hexagonal Fe3PbGe2 (P6/mmm) by r²SCAN (remark: doubtful: it includes the strain energy of another functional's geometry) -> mixing enthalpy with respect to P6/mmm FeGe and P6/mmm FePb 45.07 meV/atom